amorphous form of InGaZnO4, Ga atom (with a share of the trapped electrons; neighbours O at 1.85, 1.88 and 1.90 Å; nearest metal In at 2.62 Å; 1.63 Å from the defect) at an O vacancy (charge 0; the missing O was bonded to 1 In, 1 Ga and 1 Zn; nearest metals In at 1.6 Å, Ga at 1.6 Å, Zn at 2.7 Å, Zn at 3.1 Å and Ga at 3.4 Å) by r2SCAN (remark: a learned potential made the glass) => change in atomic-sphere s occupancy Δns (same atom, with the defect minus without) 0.05